Task: estimate the r2SCAN meta-GGA result for one Cl atom captured by the Nb monovacancy in NbAl3 (I4/mmm) (remark: not checked against measurements).
Answer: base-10 logarithm of the number of vacancies per host atom needed to bind half of the chlorine atoms at 100 °C -64.1, base-10 logarithm of the number of vacancies per host atom needed to bind half of the chlorine atoms at 400 °C -35.5 and base-10 logarithm of the number of vacancies per host atom needed to bind half of the chlorine atoms at 800 °C -22.3

Q: What does RPBE on rescaled r²SCAN geometries give for one Cl atom captured by the Ni monovacancy in Ni2Si (Pnma) (most stable of the nonequivalent Ni vacancy sites) (remark: not checked against measurements; the small cell strains the interstitial, raising its energy; includes the vacancy's move to another kind of site)?
A: The base-10 logarithm of the number of vacancies per host atom needed to bind half of the chlorine atoms at 100 °C is -27.3, the base-10 logarithm of the number of vacancies per host atom needed to bind half of the chlorine atoms at 400 °C is -15.5 and the base-10 logarithm of the number of vacancies per host atom needed to bind half of the chlorine atoms at 800 °C is -10.0.

Task: estimate the RPBE on rescaled r²SCAN geometries result for one Cl atom captured by the N monovacancy in TaN (P-6m2) (remark: not checked against measurements; the small cell strains the interstitial, raising its energy).
Answer: base-10 logarithm of the number of vacancies per host atom needed to bind half of the chlorine atoms at 100 °C -105.3, base-10 logarithm of the number of vacancies per host atom needed to bind half of the chlorine atoms at 400 °C -58.1 and base-10 logarithm of the number of vacancies per host atom needed to bind half of the chlorine atoms at 800 °C -36.3

Task: estimate the RPBE on rescaled r²SCAN geometries result for Cl trapped at a vacancy of Ti in Ti5Si3 (P63/mcm) (the lowest of the inequivalent Ti sites) (remark: not checked against measurements; includes the vacancy's move to another kind of site; a site further from the vacancy may bind it more).
Answer: base-10 logarithm of the number of vacancies per host atom needed to bind half of the chlorine atoms at 100 °C -2.5, base-10 logarithm of the number of vacancies per host atom needed to bind half of the chlorine atoms at 400 °C -2.1 and base-10 logarithm of the number of vacancies per host atom needed to bind half of the chlorine atoms at 800 °C -1.9